First-principles data

| formula | symmetry | theory | electron density-of-states effective mass [mₑ] | hole DOS mass [mₑ] | ⟨m_h*⟩ [mₑ] | smallest splitting between the lowest and next conduction bands near the conduction band minimum [eV] | smallest principal value of the conduction-band effective mass tensor [mₑ] | effective electron mass m_n* in the direction of largest mass [mₑ] |
|---|---|---|---|---|---|---|---|---|
| Cs2Zn3Se4 | Ibam | a calculation of effective masses (r2SCAN on HSE06's structure, without spin-orbit coupling) | 0.23 | 3.37 | 2.18 | 0.62 | 0.23 | 0.24 |